DFT results

CaV₄Ag₃O₁₂ (space group Im-3) by r2SCAN → magnetic moment per atom 0.05 μ_B/atom
rhombohedral AgBiSe₂, (11-20) in-plane biaxial strain of +2.4% by HSE06@PBE → calculated lowest direct bandgap 1.278 eV